Calculated properties

Calculations on Ca₄TeSeF₄ [Cmmm, No. 65] (ε_biax = +1% in the (001) plane) with HSE06 yield a V/N of 18.9 Å^3/atom.

With B1WC, we obtain for CuCoS₂ [P2₁/m, No. 11] a V/N of 15.6 Å^3/atom.